Simulation summary

wurtzite aluminum nitride [P63mc, No. 186], O dopant on a N site, net magnetization 0 μB (q = +1), 1 μB (q = 0); DD-r2SCAN (remark: one charge is never the lowest (negative U)); generalized coordinate change ΔQ, charge states +1/0 1.98 amu^½ Å; peak atomic displacement for the +1/0 charge-state pair 0.24 Å
ordered Hf0.5Zr0.5O2 [Pc, No. 7], S dopant on an O site, O site, CN = 2 Hf + 2 Zr, ⟨d⟩ = 2.19 Å, M = 1 μB (q = +5) and 0 μB (q = +4), metastable geometry for q = +5; HSE06 (remark: it has rearranged away from the named sites; one charge is never the lowest (negative U); an unsure charge correction; a lower structure may be missing); generalized coordinate change ΔQ, charge states +5/+4 2.70 amu^½ Å; peak atomic displacement for the +5/+4 charge-state pair 0.16 Å
diamond cubic silicon, N substitutional neighboring interstitial Ni, net magnetization 1 μB (q = 0), 0 μB (q = -1); HSE06; generalized coordinate change ΔQ, charge states 0/-1 1.65 amu^½ Å; peak atomic displacement for the 0/-1 charge-state pair 0.11 Å
wurtzite GaN [P63mc], As on N's site next to a vacancy of N, net spin 1 μB at charge +2 and 0 μB at charge +1; HSE06 (remark: one charge is never the lowest (negative U)); generalized coordinate change ΔQ, charge states +2/+1 3.14 amu^½ Å; peak atomic displacement for the +2/+1 charge-state pair 0.21 Å
α-aluminum oxide [R-3c, No. 167], interstitial Ag, spin magnetic moments of 1 and 0 μB in charge states 0 and -1, respectively, metastable in charge state 0; HSE06 (remark: one charge is never the lowest (negative U)); generalized coordinate change ΔQ, charge states 0/-1 4.40 amu^½ Å; peak atomic displacement for the 0/-1 charge-state pair 0.61 Å
α-quartz silica, C dopant on an O site neighboring a F dopant on an O site, spin magnetic moments of 1 and 0 μB in charge states +2 and +1, respectively, metastable in charge state +1; DD-r2SCAN (remark: one charge is never the lowest (negative U); a lower electronic state was found; the pair isn't bound at some charges); generalized coordinate change ΔQ, charge states +2/+1 9.14 amu^½ Å; peak atomic displacement for the +2/+1 charge-state pair 1.09 Å
4H-silicon carbide [P63mc, No. 186], B dopant on a Si site neighboring a Mg dopant on a Si site, Si_k–Si_k site pair, M(q = -2) = 1 μ_B, M(q = -3) = 0 μ_B, with the q = -3 state metastable; DD-r2SCAN (remark: the pair isn't bound at some charges); generalized coordinate change ΔQ, charge states -2/-3 0.75 amu^½ Å; peak atomic displacement for the -2/-3 charge-state pair 0.07 Å
polar orthorhombic hafnia [Pca21, No. 29], interstitial O, spin magnetic moments of 0 and 1 μB in charge states +2 and +1, respectively, metastable in charge state +2; r²SCAN (remark: one charge is never the lowest (negative U); one charge would lose its carrier to a band); generalized coordinate change ΔQ, charge states +2/+1 5.45 amu^½ Å; peak atomic displacement for the +2/+1 charge-state pair 0.61 Å